H/Ru(0001) (1 ML, fcc hollow), N atom (bonded to 2 H and N, and to Ru of the surface) of intact adsorbed N2H4, adsorbate coverage of 0.99 per nm²; r2SCAN ΔSCF on r2SCAN+rVV10 geometries (remark: not checked against measurements); N 1s core-level shift relative to N bonded to 2 H and one N in gas-phase N2H4 after adding the work function of the adsorbate-free surface -0.62 eV; initial-state N 1s CLS vs N bonded to 2 H and N in N2H4(g), with the adsorbate-free surface work function Φ added 2.84 eV; final-state part of ΔBE(N 1s) vs. N bonded to 2 H and N in N2H4(g) (work function Φ of the adsorbate-free surface added) -3.46 eV
diamond cubic Si, bismuth–nitrogen complex (Bi_Si–N_Si), charge 0, atom: N with 3 Si at 1.84 Å, part of the defect; HSE06 ΔSCF on r2SCAN geometries (remark: such values missed their lab check; one k-point can split like atoms by about 0.3 eV); N 1s XPS chemical shift vs. N on the Si site (q = -1) 0.40 eV
coherently strained Al0.5Ga0.5N on GaN(0001), N atom (bonded to 4 Ga at 1.94 to 1.95 Å; 1.0 Å into the GaN from the interface at the N face (000-1) of GaN) in a stack; HSE06 ΔSCF (remark: atoms' shifts narrowly missed their lab check; one small model of the interface; the alloy is an ordered stand-in); N 1s BE shift (reference: mean peak position inside the GaN) -0.11 eV
β-Si3N4, hydrogen–oxygen complex (H_i–O_i), charge +1, atom: N with 1 O at 1.49 Å and 3 Si at 1.88 to 1.89 Å, 1.5 Å from the defect; HSE06 ΔSCF on r2SCAN geometries (remark: such values missed their lab check); N 1s core-level shift relative to the same site in the perfect crystal 3.93 eV; N 1s binding energy minus its site-averaged value in the defect-free lattice 4.03 eV